Computed values

- Si(111) covered by 1 ML H (one per top Si atom), etch step (*Si)3SiH + HCl(g) → (*Si)2SiHCl + *SiH (HCl breaking the Si-Si back bond), cell area 1.15 nm²: ωB97M-V//r2SCAN+rVV10 with a CCSD(T) cluster correction (remark: not checked against measurements) adsorption energy of the reactant in the initial state, negative when bound -0.12 eV, ΔE from the separated reactants to the product 0.06 eV
- monolayer MoS2, with one top S in 16 missing, etch step HCl(g) → Cl (on 1 Mo) + H (on 2 Mo) (HCl splitting its H-Cl bond, starting over Mo and S), cell area 1.40 nm²: HSE06-D3(BJ)//r2SCAN+rVV10 (remark: not checked against measurements) adsorption energy of the reactant in the initial state, negative when bound -0.34 eV, ΔE from the separated reactants to the product -0.25 eV